DFT results

reaction Ru(C2H5)Cp(CO)2* + O* → Ru(cyclo[CCHCHCHCH])(C2H5)(CO)2* + OH* on Ru(0001) precovered with 5.0 O per nm², supercell area of 1.59 nm² by RPBE//rev-vdW-DF2 (remark: the clean surface's cell may differ in width) → ΔEa,app (covered − clean), with gas-phase reference states 0.95 eV